Compound	Space group	Functional	Lowest optical phonon at the zone centre (negative if imaginary) [cm⁻¹]
TiNb5	Cmmm	DFT (PBEsol)	108.9